germanium (P-3m1, #164), Be_Ge center, substitution level 1/36 by AM05 (remark: doubtful: it includes the strain energy of another functional's geometry) → energy of substitution 0.87 eV
CuKSe (P6₃/mmc, #194), Br_Se center, substitution level 1/8 by PBEsol → energy of substitution 1.13 eV
B8 magnesium telluride, vanadium incorporated on the magnesium sublattice, substitution level 1/36 by HSE06 → energy of substitution -0.04 eV
Ti3Pd (Pm-3n), Hg substituting for Pd, 1 in 8 by r²SCAN+SOC → energy of substitution 0.50 eV
AlIn₅N₅As (P1, #1), Zn_In center (site 3 of 5), substitution level 1/10 by HSE06 (remark: doubtful: it includes the strain energy of another functional's geometry) → energy of substitution 0.39 eV
Ca2Pd6Sb (C2/m), Au substituting for Pd (10-fold site), 1 in 24 by MACE-MPA-0 (machine-learned potential) → energy of substitution 0.06 eV
Sn₅Pd₂Mg₄ (P2/m, #10), Sb_Sn center (site 2 of 3), substitution level 1/15 by PBEsol (remark: doubtful) → energy of substitution 0.05 eV
RbTlCdSe2 (C2/m), As substituting for Se (3-fold site), 1 in 12 by PBEsol → energy of substitution 1.92 eV
Li₂Sb (P31c, #159), Cu_Li center (13-fold site), substitution level 1/36 by SG4 (remark: doubtful) → energy of substitution 1.15 eV
ordered HgSe₀.₂₅Te₀.₇₅ (Pmn2₁, #31), Cl_Se center, substitution level 1/4 by r2SCAN (remark: doubtful) → energy of substitution -0.19 eV
CaScTiPt2 (I-4m2), Nb substituting for Sc, 1 in 5 by r2SCAN → energy of substitution 1.23 eV
ZnNiPtHf (I-4m2, #119), Sc_Hf center, substitution level 1/8 by r2SCAN → energy of substitution -0.27 eV
NbS (P-3m1), Bi substituting for Nb, 1 in 18 by HSE06 → energy of substitution 4.61 eV
Cu₃Pt (Pm-3m, #221), As_Cu center, substitution level 1/24 by r2SCAN → energy of substitution -0.19 eV
Sc3RuGa3Ge2 (P31m), Ti substituting for Sc, 1 in 9 by PET-OMat-S (machine-learned potential) → energy of substitution 0.88 eV
In₂Sc₃Y₂N₇ (R3m, #160), O_N center (site 3 of 7), substitution level 1/21 by HSE06 (remark: doubtful: it includes the strain energy of another functional's geometry) → energy of substitution -2.72 eV
WPO₅ (C2/c, #15), Cl_O center (site 2 of 3), substitution level 1/20 by HSE06 → energy of substitution 3.73 eV
alpha-Ga2O3 (R-3c), Au substituting for Ga, 1 in 16 by HSE06 → energy of substitution 7.23 eV
VTi₂CN₂ (I4mm, #107), P_C center, substitution level 1/5 by r²SCAN+rVV10 → energy of substitution 2.46 eV
W₇Nb (P4/mmm, #123), Hf_Nb center, substitution level 1/4 by BLYP (remark: doubtful: it includes the strain energy of another functional's geometry) → energy of substitution 0.09 eV
chalcopyrite AGSe (I-42d, #122), Sn_Ga center, substitution level 1/8 by PBEsol → energy of substitution 1.22 eV
Pb3O4 (Pbam), Lu substituting for Pb (site 2 of 2), 1 in 12 by PET-MAD-S 1.6 (machine-learned potential) → energy of substitution -5.04 eV
Hf₃Si₂ (P4/mbm, #127), Au_Hf center (4-fold site), substitution level 1/24 by SevenNet-0 (machine-learned potential) → energy of substitution 1.13 eV
cubic cadmium peroxide (Pa-3, #205), F_O center, substitution level 1/16 by SevenNet-0 (machine-learned potential) → energy of substitution -2.05 eV